When the point defect Lu_La (8-fold site) in La3Pd2Sn4 (C2/m, monoclinic) (1 out of 12) is calculated with HSE06, the substitution energy is 0.9 eV.
We ran SOGGA on the point defect Pb_In (site 1 of 3) in In6GaAs7 (I-4m2, tetragonal) (1 out of 12) and found that its substitution energy is 1.2 eV.
When Sc substituting for Ir in IrO2 (P42/mnm) (1 in 8) is calculated with LAK (remark: doubtful: it includes the strain energy of another functional's geometry), the substitution energy is -6.5 eV.
We ran PBEsol on the point defect Ti_Zr in SrLa2ZrO6 (R3, rhombohedral) (1 out of 4) and found that its substitution energy is 1.1 eV.
We ran HSE06 on the point defect As_P (site 1 of 2) in SrV2P4O14 (P-1, triclinic) (1 out of 8) (remark: doubtful: it includes the strain energy of another functional's geometry) and found that its substitution energy is 4.3 eV.
When the point defect Se_Sb (next to 1 Al and 3 In) in InAlAsSb (Pm, monoclinic) (1 out of 6) is calculated with AM05 (remark: doubtful: it includes the strain energy of another functional's geometry), the substitution energy is -0.5 eV.
When the point defect Mg_Sc in ScNb2Al (P4/mmm, tetragonal) (1 out of 8) is calculated with PBEsol, the substitution energy is 0.7 eV.
We ran SOGGA11 on the point defect Li_Mg in Mg2Pt9Ag (P4/mmm, tetragonal) (1 out of 4) and found that its substitution energy is 0.6 eV.
When the point defect Bi_Sn in AuSn2 (C2/c, monoclinic) (1 out of 16) is calculated with r2SCAN, the substitution energy is 0.2 eV.
When a substitutional vanadium impurity at the Fe site in cubic BaFeO3 (1 out of 7) is calculated with HSE06 (remark: doubtful: it includes the strain energy of another functional's geometry), the substitution energy is -5.1 eV.
We ran r2SCAN+rVV10 on the point defect Li_Au in BaMg2Au2 (I4/mmm, tetragonal) (1 out of 10) and found that its substitution energy is 1.6 eV.
We ran HSE06 on C substituting for B in Mg2B (C2/m) (1 in 18) and found that its substitution energy is 0.9 eV.
We ran r2SCAN on the point defect Se_S (site 2 of 3) in wurtzite-stannite copper zinc germanium sulfide (Pmn21, orthorhombic) (1 out of 16) and found that its substitution energy is 0.4 eV.
We ran HSE06 on the point defect Bi_Hf in HfNb4MoN6 (R3, rhombohedral) (1 out of 4) and found that its substitution energy is 8.6 eV.
When the point defect S_Te (6-fold site) in Sb8Te3 (C2/m, monoclinic) (1 out of 9) is calculated with optB86b-vdW (remark: doubtful: it includes the strain energy of another functional's geometry), the substitution energy is -0.2 eV.
When the point defect Ag_Ni (next to 2 Co, 8 Fe and 2 Ni) in Fe4CoNi3 (I4/mmm, tetragonal) (1 out of 12) is calculated with MACE-MPA-0 (machine-learned potential), the substitution energy is 1.5 eV.
We ran HSE06 on the point defect Ni_Au (site 3 of 3) in Ca2Au4Zn3Ga (C222, orthorhombic) (1 out of 12) (remark: doubtful: it relaxed to a cell whose proportions differ from the given one's by over 8%) and found that its substitution energy is 0.5 eV.
We ran BEEF-vdW on Ge substituting for Ga in LaRhPdGa2 (I-4m2) (1 in 10) (remark: doubtful: it includes the strain energy of another functional's geometry) and found that its substitution energy is -0.1 eV.
We ran TM on the point defect Sn_Al (site 2 of 2) in Sr3LaTaAl3O12 (Amm2, orthorhombic) (1 out of 6) (remark: doubtful: it includes the strain energy of another functional's geometry) and found that its substitution energy is 2.3 eV.
When As substituting for O (site 1 of 5) in CaGe2O5 (P-1) (1 in 20) is calculated with r2SCAN, the substitution energy is 7.1 eV.
We ran HSE06 on the point defect Bi_Si in Sr3Pd7Si2 (C2/m, monoclinic) (1 out of 6) (remark: doubtful: it includes the strain energy of another functional's geometry) and found that its substitution energy is 1.8 eV.
When the point defect P_Te (site 1 of 3) in Mg2CdTe3 (Cc, monoclinic) (1 out of 18) is calculated with HSE06 (remark: doubtful: it includes the strain energy of another functional's geometry), the substitution energy is 2.5 eV.
When the point defect Ir_Pt (site 3 of 4) in Mg2RuPt9 (P4/mmm, tetragonal) (1 out of 18) is calculated with PET-MAD-S 1.6 (machine-learned potential), the substitution energy is 0.7 eV.
We ran PBEsol on the point defect Ge_Ga in Ti4GaN2 (Cmcm, orthorhombic) (1 out of 6) and found that its substitution energy is -0.4 eV.
We ran PBEsol on the point defect Zn_Na (site 1 of 2) in weberite-type Na2Te2O7 (1 out of 8) and found that its substitution energy is 1.2 eV.
When the point defect Ag_Ca in CaTiSb2 (R3m, rhombohedral) (1 out of 7) is calculated with r2SCAN, the substitution energy is 2.6 eV.
We ran MACE-MPA-0 (machine-learned potential) on the point defect Hf_Nb (site 1 of 4) in Ta2Nb7 (C2/m, monoclinic) (1 out of 28) and found that its substitution energy is 0.2 eV.
We ran SevenNet-l3i5 (machine-learned potential) on Cu substituting for Pt (14-fold site) in Pt3NiAl4 (P4/mmm) (1 in 12) (remark: doubtful: it relaxed to a cell whose proportions differ from the given one's by over 8%) and found that its substitution energy is 1.5 eV.
We ran LDA on the point defect Si_Co in C15 NbCo2 (Fd-3m, cubic) (1 out of 16) (remark: doubtful: it includes the strain energy of another functional's geometry) and found that its substitution energy is -1.8 eV.
We ran vdW-DF3-opt2 on the point defect Ag_Pt (next to 3 Ca, 3 In, 1 La and 4 Pt) in CaLaPt4In2 (P-6m2, hexagonal) (1 out of 16) (remark: doubtful) and found that its substitution energy is 0.9 eV.
When Re substituting for Ga in chalcopyrite AgGaSe2 (I-42d) (1 in 8) is calculated with MACE-MPA-0 (machine-learned potential), the substitution energy is 3.4 eV.
We ran r2SCAN on the point defect As_Au in CrMn2AuN (P2, monoclinic) (1 out of 6) (remark: doubtful) and found that its substitution energy is 0.6 eV.